[DFT-PBEsol] CuAlTe2 (copper aluminium ditelluride) (R-3m), neutral H at an interstitial site, relative to the pure elements, supercell of 28 atoms: defect formation energy = 0.73 eV
[MACE-MPA-0 (machine-learned potential)] Cd2SSe (P4/mmm), neutral Se vacancy, 32-atom cell, from the pure elements: defect formation energy = 1.52 eV
[r2SCAN+rVV10] diamond-cubic Ge (Fd-3m), neutral Ge vacancy, 32-atom cell, from the pure elements (remark: doubtful): defect formation energy = 3.09 eV [experiment: Ge (diamond cubic, Fd-3m): vacancy formation energy = 2 eV (approximate, charged vacancies, quenching)]
[PET-MAD-S 1.6 (machine-learned potential)] Nb2W2S7Se (Pm), neutral missing S atom (site 7 of 7), relative to the pure elements, supercell of 24 atoms (remark: doubtful: it includes the strain energy of another functional's geometry): defect formation energy = 3.52 eV
[SevenNet-0 (machine-learned potential)] Cu2AlGaS4 (P-3m1), neutral Al vacancy, 32-atom cell, from the pure elements: defect formation energy = 3.87 eV
[RPBE] Ga3YN4 (P-43m), neutral Ga-on-Y antisite defect, relative to the pure elements, supercell of 32 atoms (remark: doubtful: it includes the strain energy of another functional's geometry): defect formation energy = 0.50 eV
[DFT (r2SCAN)] Mo4S7Se (P3m1), neutral Se vacancy, 48-atom cell, from the pure elements (remark: doubtful: it includes the strain energy of another functional's geometry): defect formation energy = 2.31 eV
[AM05] AlNbO4 (aluminum orthoniobate) (I-4m2), neutral Al-on-Nb antisite defect, relative to the pure elements, supercell of 30 atoms (remark: doubtful: it includes the strain energy of another functional's geometry): defect formation energy = 3.61 eV
[rev-vdW-DF2] WMoSe2Te2 (P3m1), neutral Se vacancy (next to 3 W), 24-atom cell, from the pure elements: defect formation energy = 3.39 eV
[DFT-PBE] ordered Ga0.5Al0.5As (C222), neutral missing As atom (site 2 of 2), relative to the pure elements, supercell of 24 atoms: defect formation energy = 3.42 eV
[DFT (LDA)] fluorite-type cobalt disilicide, neutral interstitial Si, supercell of 24 atoms, under cobalt-rich conditions (remark: doubtful: it includes the strain energy of another functional's geometry): defect formation energy = 2.56 eV
[DFT-PBEsol] TaWN2 (P3m1), neutral W vacancy, under -1.2% of biaxial strain in the (0001) plane, 36-atom cell, from the pure elements: defect formation energy = -1.78 eV
[LAK] HfSn3O8 (Cmmm), neutral Hf-on-Sn antisite defect (site 1 of 2), relative to the pure elements, supercell of 24 atoms (remark: doubtful: it includes the strain energy of another functional's geometry): defect formation energy = -5.69 eV
[DFT (LDA)] TiIrO4 (Cmmm), neutral missing Ti atom, relative to the pure elements, supercell of 24 atoms (remark: doubtful): defect formation energy = 9.96 eV
[MACE-MPA-0+D3(BJ) (machine-learned potential)] beta-cristobalite silicon(IV) oxide (I-42d), neutral missing Si atom, supercell of 24 atoms, under oxygen-rich conditions: defect formation energy = 7.03 eV
[DFT-PBE] cubic cadmium monosulfide (F-43m), neutral interstitial Cd, supercell of 32 atoms, under cadmium-rich conditions: defect formation energy = 2.50 eV